First-principles data

Crystal; Symmetry; Theory; Lowest Γ-point phonon frequency excluding acoustic modes (imaginary reported as negative) [cm-1]
HfAu5; P-62m; hybrid DFT (HSE06); 53.71